Task: estimate the LDA result for ScN (P63/mmc) (-1.5% biaxial strain in the (0001) plane) (remark: doubtful: the gap is so narrow that the bands may be inverted).
Answer: electron band mass 0.30 mₑ